Crystal & System & Method & Remark & Log10 of the prefactor of desorption of the gaseous product in s⁻¹ (250 °C) & Log10 of the rate constant of desorption of the gaseous product in s⁻¹ (250 °C) \\
\hline
a-SiO₂ with an OH site density of 4.1 sites/nm² & reaction O-H* + Ge2H6 → O-GeH2(GeH3)* + H2, surface cell area 1.45 nm², p = 10 Pa & transition-state theory on r2SCAN+rVV10 & not checked against measurements; one patch of a glass that a learned potential made; the slab has a lower form & 12.0 & 12.8 \\